First-principles data

revPBE gives LaCo2Ge2 (I4/mmm, No. 139) a density of states N(E) averaged over approximately E_F ± 0.2 eV of 0.991 states/eV per atom.
DFT-PBEsol gives a Li2IrGa(110) slab (F-43m, No. 216) (6.3 Å thick) a density of states N(E) averaged over approximately E_F ± 0.2 eV of 0.238 states/eV per atom.